Calculated properties

zinc blende gallium(III) arsenide [No. 216], silver in an interstitial position, charge +1, atom: As with 4 Ga at 2.46 to 2.54 Å and 1 Ag at 2.88 Å, 2.9 Å from the defect by PBEsol ΔSCF on r2SCAN geometries (remark: such values missed their lab check; one k-point can split like atoms by about 0.3 eV) => binding-energy shift of the As 3d photoemission peak from its position in the defect-free material 0.24 eV
amorphous In-Ga oxide (In:Ga = 1:1), O atom (neighbours Ga at 1.83 Å (which has 5 O), Ga at 1.88 Å (5 O), Ga at 1.99 Å (6 O); 2.65 Å from the defect) at interstitial H (charge -1; as H on metal; nearest metals Ga at 1.5 Å, In at 2.3 Å, Ga at 3.2 Å, In at 3.3 Å and Ga at 3.3 Å) by LAK ΔSCF on r2SCAN geometries (remark: not checked against measurements; a learned potential made the glass; usually not the lowest form at this charge; without the cell's charged background, about 0.2 eV higher per unit of positive charge) => ΔE_B(O 1s) with respect to the pristine-film O average 0.30 eV
monoclinic zirconium dioxide, complex formed by a strontium atom occupying a zirconium lattice site and a fluorine atom occupying an oxygen lattice site, charge -1, on the O site with 3 Zr at 2.05 to 2.16 Å, atom: Sr with 6 O at 2.28 to 2.45 Å and 1 F at 2.31 Å, part of the defect by PBEsol ΔSCF on r2SCAN geometries (remark: such values missed their lab check, which had only other elements) => Sr 3d XPS chemical shift vs. Sr on the Zr site (q = -2) 0.44 eV
HfZrO4 [Pc], Cr on Hf's site, polar orthorhombic phase, Hf and Zr in alternate (001) planes, charge -2, spin 2, about C1 symmetry, nucleus: Zr with 7 O at 2.05 to 2.24 Å, 3.39 Å from the atom with the most spin by r2SCAN on HSE06 geometries (remark: hardly checked against measurements for such a metal; the isotropic part lacks core polarization; in a test radical the isotropic part was over 25% off the all-electron value) => axial hyperfine parameter b of ⁹¹Zr (defined by A∥ = a + 2b) -0.17 MHz
substitutional Ta on the Si site 0.5 Å below the Si/Ti-terminated C54-TiSi2(131) surface, indexed with a < b < c by rev-vdW-DF2 (remark: this method missed its lab check on pure metals) => E_f(Ta_Si) with respect to solid Ta and Si 0.58 eV, ΔE_seg (this site minus the equivalent site at 4.6 Å depth) -0.95 eV
amorphous Ga-Zn oxide (Ga:Zn = 1:1), Ga atom (neighbours O at 1.82, 1.83, 1.83 and 1.98 Å; nearest metal Ga at 3.00 Å; 4.38 Å from the defect) at an O vacancy with one H 3.2 Å away (charge 0; as H on metal; the missing O was bonded to 2 Ga and 1 Zn; the metals nearest to the vacant site are Ga at 1.6 Å, Zn at 1.7 Å, Zn at 2.6 Å, Ga at 3.1 Å and Ga at 3.2 Å) by LAK on r2SCAN geometries (remark: a learned potential made the glass; this form is never the stable one in HSE06) => spin-up minus spin-down s-electron count in the atomic PAW sphere 0.001 electrons, p-electron spin moment of the atom within its PAW sphere 0.002 electrons, spin-up minus spin-down d occupation in the atom's PAW sphere 0.001 electrons
amorphous ternary oxide containing gallium and zinc in a mole ratio of 1 to 2, O atom (bonded to 1 Ga and 2 Zn; 3.65 Å from the defect) at an O vacancy holding one H (charge +1; as H on metal; the missing O was bonded to 1 Ga and 2 Zn; nearest metals Ga at 1.8 Å, Zn at 1.9 Å, Zn at 2.6 Å, Zn at 3.4 Å and Ga at 3.4 Å) by LAK on r2SCAN geometries (remark: such values missed their lab check; a learned potential made the glass) => electric quadrupole coupling constant C_Q of the O-17 nucleus 4.80 MHz
Cl-terminated Si0.5Ge0.5(100)-(2×1) (one Cl per dimer atom), C atom (in C2H6Al; bonded to 3 H and Al; one of 2 alike) of reacted AlMe3 (split into C2H6AlCl (with Cl from the slab, on Cl) and CH3 (on Si)), coverage 0.82 × 10¹⁴ cm⁻² by r2SCAN ΔSCF on r2SCAN+rVV10 geometries (remark: its lab check passed, but had no case like this; one random arrangement of the alloy; other products may be lower) => C 1s core ionization energy (relative to the vacuum level of the surface with no adsorbate, calibrated using one experimental peak) 288.47 eV